{"compound": "Ge3 S1 Se3 Sn3 Te2", "space_group": "Amm2", "method": "PET-OMAD-S (machine-learned potential)", "volume [Å³/atom]": 25}